Calculated properties

| Formula | Space group | Theory | Result |
|---|---|---|---|
| CoAsO4 | C2/m | MACE-MPA-0+D3(BJ) (machine-learned potential) | G_VRH 41.02 GPa; E_VRH 104.4 GPa; VRH Poisson's ratio 0.272 |
| Al2AgTi | Fm-3m | DFT (PBEsol) | lowest q = 0 optical phonon frequency ν_opt (minus sign if imaginary) 156.3 1/cm |